Simulation summary

CoNiInSb [P21], (100) surface, 14.6 Å film; DFT-HSE06; density of states within about 0.2 eV of the Fermi energy: 0.354 states/eV per atom
SnS<sub>2</sub> [No. 166], substitutional vanadium impurity at the Sn site (site 2 of 2), 1 out of 12; rVV10 (remark: doubtful: the moment doesn't fit the electron count, so bands are partly filled on this k-mesh); net spin magnetic moment per cell: 0.778 μ_B; max. atomic spin moment m<sub>s</sub>: 0.636 μ_B
Zr<sub>6</sub>FeSb<sub>2</sub> [No. 157], substitutional Sc impurity at the Zr site (14-fold site), 1 out of 18; r2SCAN+SOC; density of states within about 0.4 eV of the Fermi energy: 0.910 states/eV per atom
Cd<sub>3</sub>Se<sub>2</sub>Te [No. 9], (010) surface, thickness t = 3.8 Å; DFT-HSE06; calculated min. direct gap: 2.538 eV
Hf<sub>6</sub>InGaN [No. 216]; rMS-RPBEl; calculated band gap: 0.00 eV
UCoP<sub>2</sub> [No. 129], (100) surface, thickness t = 7.3 Å; SCAN+rVV10 (remark: doubtful); net spin moment: 0.44 μ_B/atom
A15 Nb<sub>3</sub>Au, substitutional Mo impurity at the Au site, 1 out of 8; GAM (remark: doubtful: it includes the strain energy of another functional's geometry); substitution energy E<sub>sub</sub>: -0.76 eV
Ta<sub>2</sub>TiPt<sub>2</sub>Se<sub>10</sub> [No. 1], neutral Se vacancy (site 3 of 10), 30 atoms per supercell, pure elements as reference; HSE06+D3(BJ) (remark: doubtful: it includes the strain energy of another functional's geometry); defect formation energy: 2.22 eV
Sb<sub>2</sub>AsS<sub>2</sub> [No. 12], substitutional Pb impurity at the As site, 1 out of 6; rVV10; substitution energy E<sub>sub</sub>: 0.90 eV
HfNbCN [P3m1], (11-20) surface, 7.8 Å film; DFT-HSE06; density of states within about 0.2 eV of the Fermi energy: 0.338 states/eV per atom
TaMoN [No. 8], (010) surface, thickness t = 5.9 Å; DFT-PBEsol; density of states within about 0.2 eV of the Fermi energy: 0.831 states/eV per atom
trigonal BaSi<sub>2</sub>, substitutional Sc impurity at the Ba site, doped with 11.1% scandium; DFT-PBEsol; density of states within about 0.4 eV of the Fermi energy: 0.336 states/eV per atom
antifluorite K<sub>2</sub>Po, (111) surface, thickness t = 14.3 Å; DFT-r2SCAN; calculated min. direct gap: 2.144 eV
Y<sub>3</sub>AlO<sub>6</sub> [No. 148], neutral Al vacancy (site 1 of 2), 40 atoms per supercell, pure elements as reference; DFT-PBEsol; defect formation energy: 12.74 eV
Ge<sub>3</sub>O<sub>4</sub> [No. 55]; DFT-r2SCAN; calculated min. direct gap: 1.913 eV
Ag<sub>4</sub>Cu [No. 166]; DFT-r2SCAN; V/N: 16.2 A^3/atom
Ba<sub>2</sub>PdCuN [No. 123], substitutional Cl impurity at the N site, 1 out of 6; DFT-PBEsol; density of states within about 0.4 eV of the Fermi energy: 0.306 states/eV per atom
Hf2MoN3 [P-6m2], neutral N interstitial, 48-atom cell; SG4; density of states within about 0.4 eV of the Fermi energy: 0.372 states/eV per atom
BaSi6 [Cmcm], In substituting for Si (site 2 of 3), 1 in 36; DFT-r2SCAN; lattice constant a: 4.479 angstrom; lattice parameter b: 10.50 angstrom; c lattice constant: 12.15 angstrom; average of the 4 shortest interatomic distances from the doping site: 2.597 angstrom; ΔV<sub>atom</sub>/V<sub>atom</sub>: 1.738 %
Sr<sub>2</sub>MgIr<sub>4</sub>Sb<sub>3</sub> [No. 115], substitutional Sn impurity at the Sb site (5-fold site), 1 out of 12; DFT-HSE06; density of states within about 0.4 eV of the Fermi energy: 0.386 states/eV per atom
ordered Cd<sub>0.25</sub>Zn<sub>0.75</sub>Se<sub>0.5</sub>Te<sub>0.5</sub> [No. 160], (11-20) surface, thickness t = 8.4 Å; HISS (remark: doubtful: it includes the strain energy of another functional's geometry); surface energy σ: 0.31 J/m^2
Mg<sub>2</sub>Ti<sub>3</sub>AlS<sub>8</sub> [No. 166]; DFT-PBEsol; density of states within about 0.4 eV of the Fermi energy: 0.560 states/eV per atom; spin polarization near E<sub>F</sub>: 23.91 %; max. atomic spin moment m<sub>s</sub>: 0.386 μ_B
LaFeO<sub>3</sub> [No. 167], (11-20) surface, thickness t = 5.4 Å; DFT-r2SCAN (remark: doubtful); spin polarization near E<sub>F</sub>: -54.96 %
NiCu<sub>3</sub> [No. 221]; DFT (LDA); calculated band gap: 0.00 eV [observed: Cu0.75Ni0.25 (alloy, Fm-3m): band gap = 0 eV (metallic, no gap)]
PdCuIn<sub>4</sub> [No. 123]; r2SCAN+rVV10; V/N: 21.0 A^3/atom
LiTaCoGa [F-43m]; MACE-MPA-0 (machine-learned potential); K<sub>0</sub>: 176 GPa
TiTe4 [P4/mcc]; PET-OMat-S (machine-learned potential); K<sub>0</sub>: 30 GPa
LaAuSTe [No. 166], free-standing 2D crystal, 2-layer; HSE06+D3(BJ); E<sub>vac</sub> − E<sub>VBM</sub>: 5.22 eV
YbAu<sub>3</sub> [No. 59], (100) surface, thickness t = 7.4 Å; DFT-PBEsol; surface energy σ: 0.94 J/m^2
MgGe<sub>2</sub>O<sub>5</sub> [No. 15]; MACE-MPA-0 (machine-learned potential); formation enthalpy: -2.07 eV per atom
Ba<sub>2</sub>ScPd<sub>4</sub>Sb<sub>3</sub> [No. 21], substitutional La impurity at the Ba site, 1 out of 6; OFR2; density of states within about 0.4 eV of the Fermi energy: 0.565 states/eV per atom
ordered Ca<sub>2</sub>NCl<sub>0.5</sub>I<sub>0.5</sub> [No. 166], (11-20) surface, thickness t = 3.7 Å; DFT-HSE06; calculated min. direct gap: 1.944 eV